First-principles data

With r²SCAN, we obtain for K2Rh4P3 (space group I4/mmm) a computed band gap Eg of 0.00 eV.